Calculated properties

Cu4W3NbTi4 (P-1), 2.5 GPa; HSE12s; atomic volume: 14.7 Å3/atom